At the DD-r2SCAN level, Sb on Si's site next to interstitial Cl in diamond cubic Si in Fd-3m (net spin 1 μB at charge +1 and 0 μB at charge 0, in a metastable form at charge +1) (remark: it has rearranged away from the named sites; one charge is never the lowest (negative U); the pair isn't bound at some charges; such values missed their lab check) shows a relaxation energy (charge +1, from the geometry of charge 0) of 0.16 eV, a Huang Rhys factor (charge +1, from the geometry of charge 0) of 14, an effective phonon energy (charge +1, along the +1/0 configuration coordinate) of 11 meV, a relaxation energy (charge 0, from the geometry of charge +1) of 0.16 eV, a Huang Rhys factor (charge 0, from the geometry of charge +1) of 14 and an effective phonon energy (charge 0, along the +1/0 configuration coordinate) of 11 meV.
At the transition-state theory on HSE06-D3(BJ)//r2SCAN+rVV10 level, the reaction O-[C4H12NSi]* + HfCp2Cl2 → O-Hf(C5H5)2Cl* + [C4H12NSi]Cl (HfCp2Cl2 = dichlorobis(cyclopentadienyl)hafnium) at a full inhibitor layer of bis(dimethylamino)dimethylsilane (bound by SiMe2(NMe2)2 + H* → SiC4H12N* + C2H7N; 1.7 per nm²) on amorphous HfO2 film surface with an areal OH density of 6.7/nm² (at a gas pressure of 10 Pa, in a 1.19 nm² simulation cell) (remark: not checked against measurements; from a constrained structure, not a true saddle; one patch of a glass that a learned potential made; with estimated vibrations) shows a log10 of the rate constant of the reaction from the adsorbed state in s⁻¹ (250 °C) of -24.4.
According to B2GP-PLYP-D3(BJ)//ωB97X-D3(BJ), the gas-phase ion-pair formation e⁻ + Sn(tBu)(NMe2) → Sn(NMe2)⁻ + tBu⁺ + e⁻ (remark: not checked against measurements) has a thermochemical threshold energy at 0 K of 8.06 eV.
According to transition-state theory on ωB97M-V//PBE0-D3(BJ), the gas-phase reaction Bi(OMe)3 + NH3 → Bi(NH2)(OMe)2 + MeOH (remark: not checked against measurements; the barrier from the reactants' complex may be much higher) has a log10 of the rate per molecule in s⁻¹ under 100 Pa of the co-reactant (200 °C) of -1.7, a log10 of the rate per molecule in s⁻¹ under 100 Pa of the co-reactant (300 °C) of -1.0 and a log10 of the rate per molecule in s⁻¹ under 100 Pa of the co-reactant (400 °C) of -0.5.
According to LAK + Boltzmann transport with a constant relaxation time, tetragonal LaAg2Si2 in I4/mmm (at the r2SCAN equilibrium geometry) (remark: the same calculation in r2SCAN missed its lab check on Hall coefficients for a constant mean free path) has an ordinary weak-field Hall coefficient at 295 K (negative if electron-like) (field along a) of 2.26 ×10⁻¹⁰ m³/C, an ordinary weak-field Hall coefficient at 295 K (negative if electron-like) (field along c) of -0.158 ×10⁻¹⁰ m³/C and an ordinary weak-field Hall coefficient at 295 K (negative if electron-like) (averaged over directions) of 1.45 ×10⁻¹⁰ m³/C.
At the r2SCAN+rVV10 level, the reaction EtOH → C2H5O* + H* (by C-H scission; EtOH = ethanol) on bare Ru(0001) surface (A = 1.01 nm² per cell) (remark: this method missed its lab check on barriers) shows an activation barrier (from the adsorbed state) of 0.56 eV and a transition-state energy (relative to the separated reactants) of -0.45 eV.
According to ωB97M-V//ωB97X-D3(BJ), gaseous B(CH2Ph)Cl2 (name: (benzyl)dichloroborane) has a change in the cation's energy on relaxing from the neutral's geometry of -0.23 eV.
At the HSE06 level, the H–Li complex (H_i–Li_Zn) in monoclinic InGaZnO4 in P2/m (Ga and Zn ordered in rows, charge +1, spin 1/2, about C1 symmetry, nucleus: Ga with 5 O at 1.85 to 2.11 Å, 1.97 Å from the atom with the most spin) shows a quadrupole coupling eQVzz/h of ⁶⁹Ga of 23.9 MHz, a field-gradient asymmetry η of 0.59, a net spin on the atom (in its Voronoi cell) of -0.010 electrons, a net s spin on the atom (in its PAW sphere) of -0.004 electrons, a net p spin on the atom (in its PAW sphere) of -0.008 electrons and a net d spin on the atom (in its PAW sphere) of -0.001 electrons.